First-principles data

Formula	Space group	System	Method	Remark	Result
orthorhombic YIr2B2	Fddd	-	HSE06	-	density of states within about 0.2 eV of the Fermi level 0.330 states/eV per atom
monoclinic Sr2CN2BrI	Cm	lattice parameters set to Ba2CN2BrI values	r²SCAN	without LO-TO splitting	top optical phonon 1988 cm⁻¹
tetragonal ReAlSn	I4mm	-	PBEsol	-	lowest optical phonon at the zone centre (negative if imaginary) 153.1 cm⁻¹
Pb3MgPtTe5	R3m	-	r2SCAN+SOC	-	density of states within about 0.2 eV of the Fermi level 0.391 states/eV per atom
orthorhombic ordered CsCuClI0.5Br0.5	Amm2	-	PBEsol	-	transverse speed of sound in a polycrystal 1.372 km/s; elastic Debye temperature 146.3 K
dhcp Pd	-	+0.8% axial strain in the [11-20] direction	HSE12s	without LO-TO splitting	top optical phonon 223 cm⁻¹
Ti2WNi	Fm-3m	+0.5% uniaxial strain along [001]	HSE06	-	lowest optical phonon at the zone centre (negative if imaginary) 195.4 cm⁻¹
ilmenite-type ZnGeO3	R-3	-	rigid-ion Morse (force field)	-	volume 9.7 Å³ per atom